We ran r2SCAN on the (10-10) surface of NbVGeC (No. 186) and found that its surface energy per unit area is 1.88 J m⁻².